Computed values

tetragonal ScCoBC (P4/nmm, no. 129); DFT (r2SCAN); Sc 3d partial density of states at the Fermi level per eV per Sc atom 0.18; Co 3d partial density of states at the Fermi level per eV per Co atom 1.12; B 2p partial density of states at the Fermi level per eV per B atom 0.15; C 2p partial density of states at the Fermi level per eV per C atom 0.18
tetragonal Ca₅PdAu₄ (P4/mmm, no. 123); DFT (r2SCAN); Ca 3d partial density of states at the Fermi level per eV per Ca atom 0.55; Pd 4d partial density of states at the Fermi level per eV per Pd atom 0.087; Au 5d partial density of states at the Fermi level per eV per Au atom 0.043
monoclinic Ca₈Rh₂Ge (Cm, no. 8); DFT (r2SCAN); Ca 3d partial density of states at the Fermi level per eV per Ca atom 0.47; Rh 4d partial density of states at the Fermi level per eV per Rh atom 0.19; Ge 4s partial density of states at the Fermi level per eV per Ge atom 0.019; Ge 4p partial density of states at the Fermi level per eV per Ge atom 0.64
Sr2MgAg3As4 (P-4m2); DFT (r2SCAN); Sr 4d partial density of states at the Fermi level per eV per Sr atom 0.074; Ag 4d partial density of states at the Fermi level per eV per Ag atom 0.048; As 4s partial density of states at the Fermi level per eV per As atom 0.018; As 4p partial density of states at the Fermi level per eV per As atom 0.22
Gd2AgHg (Fm-3m); DFT (r2SCAN); Gd 5d partial density of states at the Fermi level per eV per Gd atom 1.06; Gd 4f partial density of states at the Fermi level per eV per Gd atom 0.052; Ag 4d partial density of states at the Fermi level per eV per Ag atom 0.072; Hg 5d partial density of states at the Fermi level per eV per Hg atom 0.028
tetragonal BaMg₉Al₂ (I4₁/amd, no. 141); DFT (r2SCAN); Ba 5d partial density of states at the Fermi level per eV per Ba atom 1.09; Al 3p partial density of states at the Fermi level per eV per Al atom 0.33
tetragonal HfNi₁₂Al₃ (P4/mmm, no. 123); DFT (r2SCAN); Hf 5d partial density of states at the Fermi level per eV per Hf atom 0.15; Ni 3d partial density of states at the Fermi level per eV per Ni atom 0.63; Al 3p partial density of states at the Fermi level per eV per Al atom 0.12
orthorhombic CoGa₂Al₆ (Immm, no. 71); DFT (r2SCAN); Co 3d partial density of states at the Fermi level per eV per Co atom 0.21; Ga 4s partial density of states at the Fermi level per eV per Ga atom 0.017; Ga 4p partial density of states at the Fermi level per eV per Ga atom 0.24; Al 3p partial density of states at the Fermi level per eV per Al atom 0.13